Formula, Symmetry, Case, Theory, Remark, Result
hexagonal AlTi2N, "P63/mmc, #194", Ca at the Ti position (CaTi), r2SCAN, -, Bader charge of Ca 1.20 e; magnetic moment of Ca 0 μB; relaxation volume 11.9 Å³; shortest Ca-N distance 2.30 Å; shortest Ca-Al distance 2.86 Å
the reaction SiH2Br2* → SiH2Br* + Br* on Si-terminated HfSi(210) (axes b < c < a), -, -, harmonic transition-state theory on optB88-vdW//rev-vdW-DF2, the same calculation in rev-vdW-DF2 missed its lab check on barriers; it probably has a faster way to split, "log10 of the forward rate constant in s⁻¹ (200 °C) 9.6; log10 of the forward rate constant in s⁻¹ (300 °C) 10.1; log10 of the forward rate constant in s⁻¹ (400 °C) 10.4; log10 of the backward rate constant in s⁻¹ (300 °C, per site at unit coverages) 4.7; log10 of the reaction probability per collision from the gas (300 °C) 0.0"
non-crystalline Ga-Zn oxide of metal composition Ga:Zn = 1:1, -, "Ga atom (bonded to 5 O; 3.78 Å from the defect) at an O vacancy holding one H (charge +1; as H on metal; the missing O was bonded to 2 Ga and 1 Zn; nearest metals Ga at 1.8 Å, Ga at 2.7 Å, Zn at 3.0 Å, Zn at 3.5 Å and Ga at 3.6 Å)", HSE06 on r²SCAN geometries, such values missed their lab check; a learned potential made the glass, quadrupole coupling C_Q of ⁷¹Ga -20.7 MHz
amorphous Ga2O3 (a-Ga2O3), -, "Ga atom (bonded to 4 O; 3.96 Å from the defect) at an O vacancy (charge +2; the missing O was bonded to 3 Ga; nearest metals Ga at 1.9 Å, Ga at 2.2 Å, Ga at 2.9 Å, Ga at 3.0 Å and Ga at 3.2 Å)", LAK on r²SCAN geometries, such values missed their lab check; a learned potential made the glass; includes a lasting rearrangement of the glass, quadrupole coupling C_Q of ⁷¹Ga 17.3 MHz
"H2 adsorbed on (110)-oriented, Al/Co-terminated CoAl after prior adsorption of 3.3 I atoms per nm²", -, periodic surface cell of 0.91 square nanometres, rev-vdW-DF2, "an adsorbed state may be short-lived; only a state on top of the layer, and a chemisorbed one may have been missed; it may split as it lands", net Bader charge on the adsorbate -0.02 e; work function change on adsorption -0.01 eV; highest harmonic wavenumber of the adsorbate 4259 cm-1
luzonite Ga3AlAs4, P-43m, "interstitial Cr, an ordered alloy", DD-RSH-CAM, a lower state may be missing; a less sure level; may be too deep; less sure for a partly filled d or f shell; this method missed its lab check, transition level above valence band (+1/0) 1.80 eV; transition level below conduction band (+1/0) 0.09 eV
O vacancy near the interface of Hf0.5Zr0.5O2/SiO2 on the Si(001) substrate, -, "0.6 Å into the amorphous SiO2 from interface 2, the first interface of SiO2 with Hf0.5Zr0.5O2, at a site bonded to 2 Si, Fermi level at the VBM of Si, against O2 molecules", HSE06, one site in one model; not converged with the cell's size; not checked against measurements, formation energy (charge +2) 5.89 eV
GaN, -, "antisite N on the Ga sublattice (NGa), charge +3, Cs symmetry, local vibrational mode: the 3rd highest of 6", r2SCAN, -, harmonic wavenumber 869 cm-1; harmonic wavenumber (¹⁵N in place of ¹⁴N at the defect's N) 866 cm-1
cubic Sc2O3, "Ia-3, #206", "Al–F defect pair (AlSc–FO), charge -1, on the Sc site with 6 O at 2.12 Å, atom: Sc with 5 O at 2.06 to 2.31 Å and 1 F at 2.19 Å, 2.2 Å from the defect", PBEsol ΔSCF on r²SCAN geometries, "such values missed their lab check, which had only other elements; less sure, as charge may have moved towards the hole", core-level Sc 2p binding-energy shift (relative to the same site in the perfect crystal) -1.68 eV; core-level Sc 2p binding-energy shift (relative to the mean over Sc's sites in the perfect crystal) -1.70 eV
extra tin atom in amorphous hydrogenated silicon carbide (a-SiC:H) with H content of 42%, -, "charge state 0, averaged over the lowest-energy site in each cell", r2SCAN, this method missed its lab check; the glass is a bond-switching model, distance from Sn to its nearest atom 1.88 Å
MgO, -, "Ni at the Mg position (NiMg), N↑ − N↓ equivalent to 2 μB at q = 0 and 1 μB at q = -1", HSE06, such energies were too low in their lab check, vertical photoionization energy (electron release from charge -1) 2.44 eV; vertical emission energy if radiative (hole capture at charge -1) 4.10 eV
non-crystalline Ga-Zn oxide of metal composition Ga:Zn = 5:1, -, "Ga atom (bonded to 5 O; 2.82 Å from the defect) at interstitial H (charge -1; as H on metal; nearest metals Ga at 1.5 Å, Ga at 2.5 Å, Ga at 2.8 Å, Ga at 2.9 Å and Ga at 2.9 Å)", LAK on r²SCAN geometries, such values missed their lab check; a learned potential made the glass; usually not the lowest form at this charge; includes a lasting rearrangement of the glass, quadrupole coupling C_Q of ⁷¹Ga 13.9 MHz
C2H5* dissociation to CH3CH* + H* on the (110) face of Al-terminated D0₂₃ (ZrAl3-type) ZrAl3, -, -, harmonic transition-state theory on r²SCAN+rVV10//rev-vdW-DF2, the same calculation in rev-vdW-DF2 missed its lab check on barriers, "log10 of the forward rate constant in s⁻¹ (200 °C) 0.6; log10 of the forward rate constant in s⁻¹ (300 °C) 2.7; log10 of the forward rate constant in s⁻¹ (400 °C) 4.1; log10 of the backward rate constant in s⁻¹ (300 °C, per site at unit coverages) 1.3"
gaseous Sc(Me-amd)3, -, "10 Pa in 100 Pa of N2, Me-amd: N,N'-dimethylacetamidinate", unimolecular rate theory on ωB97M(2)//PBE0-D3(BJ), the same calculation in ωB97M-V missed its lab check on main-group rates, log10 of an upper bound on the total one-step unimolecular decomposition rate in s⁻¹ (100 °C) -20.5; log10 of an upper bound on the total one-step unimolecular decomposition rate in s⁻¹ (200 °C) -12.3; log10 of an upper bound on the total one-step unimolecular decomposition rate in s⁻¹ (300 °C) -6.8; log10 of an upper bound on the total one-step unimolecular decomposition rate in s⁻¹ (400 °C) -3.0
α-Al2O3, "R-3c, #167", "Cl–Ge defect pair (ClO–GeAl), charge +1, spin 1/2, about C1 symmetry, nucleus: O with 3 Al at 1.85 to 2.01 Å and 1 Ge at 2.18 Å, 2.18 Å from the atom with the most spin", HSE06, "this charge is never the stable one; the sign means little, as η is near 1", quadrupole coupling eQVzz/h of ¹⁷O -1.91 MHz; field-gradient asymmetry η 0.96
"surface species Al(C2H5)2(pentane-2,4-dionato) on aluminum/ruthenium-terminated RuAl(110)", -, acac: acetylacetonate, detailed balance with unit sticking on r²SCAN+rVV10//rev-vdW-DF2, the same calculation in rev-vdW-DF2 missed its lab check on binding energies; the slab's lower magnetic state isn't used, log10 of the desorption rate constant in s⁻¹ (200 °C) -8.9; log10 of the desorption rate constant in s⁻¹ (300 °C) -3.6; log10 of the desorption rate constant in s⁻¹ (400 °C) 0.0
OH on Si-H-terminated α-cristobalite SiO2(101) (4.9 Si-H per nm²), -, "molecular adsorption, coverage 0.61 nm⁻²", r²SCAN+rVV10, "at best metastable, as a reacted form is lower in r2SCAN+rVV10", shortest nonbonded distance from adsorbate H to surface H 1.99 Å; largest change in O-H bond length on adsorption 0.001 Å
h-BN, P63/mmc, "C on B's site next to Si on B's site, at the measured lattice, charge 0, atom: N with 1 C at 1.33 Å, 1 B at 1.47 Å and 1 Si at 1.82 Å, 1.3 Å from the defect", r²SCAN ΔSCF, such values missed their lab check, core-level N 1s binding-energy shift (relative to the perfect crystal) 0.65 eV; initial-state part of the N 1s shift (relative to the perfect crystal) 0.93 eV; final-state (screening) part of the N 1s shift (relative to the perfect crystal) -0.28 eV
hexagonal Ti5Si3, "P63/mcm, #193", "Cd at the Ti position (CdTi), lowest-energy inequivalent site, rich limits bounded by the elemental phases or spontaneous vacancy formation, competing compounds not considered", RPBE on r²SCAN geometries, not checked against measurements, "solution energy (Ti-rich, Cd from bulk Cd) 1.92 eV; solution energy (Si-rich, Cd from bulk Cd) 0.72 eV"
3C-SiC, "F-43m, #216", "F at the C position (FC), defect charge +2, spin moment 1 μ_B, phonon-electron scattering not included", HSE06 (partly with r²SCAN force constants) + T-matrix and Boltzmann transport, "the same calculation in r2SCAN missed its lab check on dopants that give free carriers; the defect's scattering is probably a little low; leaves out scattering by the defect's spin or reorientation; may not be converged in the phonon mesh; from a small supercell, whose images affect the defect strongly; rough, as an atom is too loosely held to be harmonic", lattice thermal conductivity at 300 K (1e17 defects/cm³) 539 W/(m K); lattice thermal conductivity at 300 K (1e18 defects/cm³) 519 W/(m K); lattice thermal conductivity at 300 K (1e19 defects/cm³) 413 W/(m K); lattice thermal conductivity at 300 K (1e20 defects/cm³) 184 W/(m K)
GaSb (F-43m) with Hg on 3.12% of the Ga sites (5.5×10²⁰ cm⁻³), -, "periodic array of neutral dopants, at the undoped r2SCAN+rVV10 lattice, no spin-orbit coupling", LAK on r²SCAN geometries, not checked against measurements, shift on doping of the lowest level into which the conduction band edge splits 0.026 eV; spectral weight of the lowest level into which the conduction band edge splits 88 %; shift on doping of the second-lowest level into which the conduction band edge splits 0.240 eV; spectral weight of the second-lowest level into which the conduction band edge splits 9 %
"amorphous multicomponent oxide with In, Ga and Zn cations in a mole ratio of 3:1:1", -, "O vacancy with one H 2.2 Å away (charge 0; as H on metal; the missing O was bonded to 2 In and 1 Ga; the metals nearest to the vacant site are In at 1.7 Å, Ga at 1.9 Å, In at 2.9 Å, Zn at 3.2 Å and In at 3.4 Å)", r2SCAN, not checked against measurements; a learned potential made the glass; it may ionize in a larger cell; this form is never the stable one in HSE06, "standard deviation of the whole ESR pattern from In, Ga and H hyperfine splittings 123.6 mT; standard deviation of the whole ESR pattern from In, Ga and H hyperfine splittings (without the nucleus that adds most) 52.3 mT; participation ratio of the spin (as a share of a cell of about 170 atoms) 0.061"
surface site with coordination number 5 on α-AlF3(01-12), -, "ligand transfer F* + Ga(NMe2)3 → NMe2* + GaF(NMe2)2, which hands NMe2 to a top Al atom (originally bonded to 5 F), in-plane supercell area: 1.92 nm2", RPBE//r²SCAN+rVV10, r2SCAN+rVV10 missed its lab check on barriers; a higher saddle may lie on the way; a lower path may exist; the saddle may be that of another motion, activation barrier (from the adsorbed state) 1.29 eV; transition-state energy (relative to the separated reactants) 0.80 eV; reverse barrier (from the adsorbed products) -0.07 eV
complex of MoH3Cl2 with AlH2Cl formed when MoH2Cl3 and AlH3 exchange ligands in the gas phase, -, spin multiplicity 2, ωB97X-V, -, Mo-Cl distance (bond that the reaction breaks) 4.38 Å; Mo-Cl Mayer bond order (bond that the reaction breaks) 0.00; Al-H distance (bond that the reaction breaks) 2.95 Å; Al-H Mayer bond order (bond that the reaction breaks) 0.00; Mo-H distance (bond that the reaction forms) 1.65 Å; Mo-H Mayer bond order (bond that the reaction forms) 0.93
VN, P-6m2, "dissolved Na, rich limits set by the pure elements or spontaneous vacancies, ignoring other compounds", r2SCAN, not checked against measurements; a structure wasn't relaxed in its final electronic state; this route is in doubt, "equilibrium activation energy of diffusion as an interstitial, from its most stable site (V-rich) 6.93 eV; equilibrium activation energy of diffusion as an interstitial, from its most stable site (N-rich) 9.64 eV"
hafnon (HfSiO4), -, "Si–Y defect pair (SiHf–YHf), charge -2, spin 1/2, about C1 symmetry, nucleus: O with 2 Si at 1.65 to 1.74 Å and 1 Y at 2.32 Å, 1.74 Å from the atom with the most spin", r²SCAN on HSE06 geometries, -, quadrupole coupling eQVzz/h of ¹⁷O -4.25 MHz; net spin on the atom (in its Voronoi cell) 0.041 electrons
SiO2/Si3N4 interface, -, "O vacancy (charge +2; 5.1 Å into the amorphous SiO2 from the interface; nearest its centre are O at 2.2 Å, O at 2.4 Å and Si at 2.5 Å) in a stack", PBEsol on HSE06 geometries, atoms' shifts narrowly missed their lab check; one small model of the interface, initial-state O 1s binding-energy shift caused by the defect (one atom 2.2 Å from the defect's centre) 1.91 eV; initial-state O 1s binding-energy shift caused by the defect (one atom 2.4 Å from the defect's centre) 1.26 eV; initial-state Si 2p binding-energy shift caused by the defect (one atom 2.5 Å from the defect's centre) 2.41 eV; initial-state O 1s binding-energy shift caused by the defect (one atom 2.7 Å from the defect's centre) 2.05 eV; initial-state O 1s binding-energy shift caused by the defect (one atom 2.8 Å from the defect's centre) 1.12 eV; initial-state Si 2p binding-energy shift caused by the defect (one atom 2.8 Å from the defect's centre) 1.14 eV
non-crystalline In-Zn oxide of metal composition In:Zn = 1:1, -, "Zn atom (bonded to 4 O; 3.71 Å from the defect) at an O vacancy holding one H (charge -1; as H on metal; the missing O was bonded to 1 In and 2 Zn; nearest metals Zn at 1.8 Å, In at 2.4 Å, Zn at 2.4 Å, In at 3.4 Å and Zn at 3.7 Å)", HSE06 on r²SCAN geometries, "such values missed their lab check; a learned potential made the glass; it may ionize in a larger cell; metals trap two of the electrons, and in HSE06 such forms are almost never as stable as charge +1", quadrupole coupling C_Q of ⁶⁷Zn 16.7 MHz
trigonal Al3Ni2, "P-3m1, #164", "interstitial Ar diffusion, along [001], the slowest diffusion direction", r²SCAN + harmonic transition-state theory, "not checked against measurements; one saddle of the network is mostly a move of host atoms, with an assumed prefactor; most of the impurity would be trapped at vacancies, so a measured diffusivity would be lower; reaching this path from the most stable site may cost more", log10 of the diffusivity in m²/s (100 °C) -49.2; log10 of the diffusivity in m²/s (400 °C) -29.7; log10 of the diffusivity in m²/s (800 °C) -20.6; activation energy of diffusion (Arrhenius slope at 400 °C) 3.24 eV; log10 of the diffusion prefactor D0 in m²/s (400 °C) -5.4
interstitial O in amorphous In-Ga-Zn oxide (In:Ga:Zn = 3:1:2), -, "charge -2, as an oxide ion, with O bonded to Ga at 1.79 Å, Zn at 2.00 Å, In at 2.13 Å", r2SCAN, a learned potential made the glass, "highest harmonic wavenumber of the defect's atoms, with the host held 701 cm-1; Bader charge of that O -1.30 e"
"amorphous Si40O70 (SiOₓ, x = 1.75)", -, "reaction Si-O + H2 → Si-H + H-O of one molecule with one Si-O bond, at one typical 1.62 Å bond of the attacked SiO4 unit, leaving O shared by 2 Si with a bond angle of 125°, transition-state values", r²SCAN+rVV10, the glass is a bond-switching model, imaginary wavenumber with the rest of the glass held still 1234 cm-1; distance from the attacked Si to the leaving O 1.79 Å; distance from the attacked Si to the molecule's attacking H 1.64 Å; distance from the molecule's attacking H to the transferred H 1.17 Å; distance from the leaving O to the transferred H 1.13 Å
"β-Si3N4(0001) with 6.0 OH and 6.0 NH per nm², after replacing 6.0 OH per nm² by Br", -, 1.50 nm² cell, r²SCAN+rVV10, the starting surface has a lower form, mean Bader charge before the modification (surface Si bonded to 1 Br of the added atoms) 3.25 e; mean Bader charge after the modification (surface Si bonded to 1 Br of the added atoms) 3.13 e; mean length of the intact back bonds to N before the modification (surface Si bonded to 1 Br of the added atoms) 1.724 Å; mean length of the intact back bonds to N after the modification (surface Si bonded to 1 Br of the added atoms) 1.709 Å